DFT results

Task: estimate the PBEsol result for a (110) film of Y3Zn2Ga (about 8 Å thick).
Answer: work function φ 3.67 eV

Q: What does r2SCAN give for a manganese atom occupying a cobalt lattice site (Mn_{Co}) in Y4CoCu3 (space group Pmm2, No. 25) (1 in 4)?
A: The density of states within about 0.4 eV of the Fermi energy is 0.784 states/eV per atom, the spin polarization near the Fermi level is -12.36 %, the net spin magnetization integrated over the cell is 4.331 μB and the largest atomic spin magnetic moment is 3.846 μB.

Task: estimate the r2SCAN+rVV10 result for a rhenium atom occupying an indium lattice site (Re_{In}) in cubic InN (1 in 16).
Answer: energy of substitution 2.22 eV

Q: What does TPSSh give for ordered Cd0.6Zn0.4S0.6Te0.4 (space group Cm, No. 8)?
A: The calculated maximum bandgap in the neighbourhood of the Fermi energy is 0.718 eV and the calculated occupied-unoccupied gap is 0.718 eV.

Task: estimate the r2SCAN result for the (110) surface plane of Al2SiS (space group I-42d, No. 122) (7.8 Å film).
Answer: surface energy γ 0.83 J/m2

Task: estimate the r2SCAN result for the (010) surface plane of NaNiO2 (space group Pmmn, No. 59) (9.0 Å film).
Answer: surface energy γ 0.25 J/m2

Q: What does r2SCAN give for La2Pd6In (space group P-3m1, No. 164)?
A: The ΔH_f is -0.79 eV per atom.

Q: What does r2SCAN give for Pt3CuNiAl3 (space group I4mm)?
A: The density of states within about 0.4 eV of the Fermi energy is 0.421 states/eV per atom and the energy of mixing ΔE_mix (reference states: Pt3Cu2Al3 and Pt3Ni2Al3, both in space group P4mm) is 1.315 meV atom⁻¹.

Q: What does r2SCAN give for a neutral mercury-on-tellurium antisite defect (Hg_{Te}) (3-fold site) in Cd2HgTe3 (space group C2, No. 5) (24-atom cell)?
A: The mean outward relaxation of the nearest neighbours around the defect is 0.064 angstrom and the maximum host-atom displacement Δr_max is 0.967 angstrom.

Q: What does HSE06 give for the (110) surface plane of Co2Pt (space group I4/mmm, No. 139) (5.6 Å film)?
A: The calculated E_g is 0.00 eV.

Task: estimate the PBEsol result for a tin atom occupying an indium lattice site (Sn_{In}) in Ca2Zn2In (space group P4/mbm, No. 127) (1 in 6) (remark: doubtful).
Answer: energy of substitution -0.33 eV

Q: What does PET-MAD-S 1.6 (machine-learned potential) give for TiTaMo3 (space group Fmm2, No. 42)?
A: The incompressibility is 165 GPa.

Experiment gives CdSe (phase not stated) a refractive index of 2.55 (below the gap).
Task: estimate the HSE06 result for CdSe (space group P42/mnm, No. 136).
Answer: onset of the high-absorption region (α ≥ 10/μm) 3.316 eV, RI at 193 nm 2.106 and k (193 nm) 1.365

Q: What does PET-OMat-S (machine-learned potential) give for a neutral magnesium-on-lithium antisite defect (Mg_{Li}) (site 1 of 2) in Li2MgRuO4 (space group P2/m, No. 10) (32-atom cell, from the pure elements)?
A: The E_form is -0.90 eV.

Q: What does optB88-vdW give for the (010) surface of IrIn2BiO8 (space group Cmmm) (6.9 Å film) (remark: not the ground state; doubtful: it includes the strain energy of another functional's geometry)?
A: The surface energy γ is 0.58 J/m2.

Task: estimate the MEAM (force field) result for V3Ni2 (space group I4/mmm, No. 139).
Answer: atomic volume 12.6 A^3/atom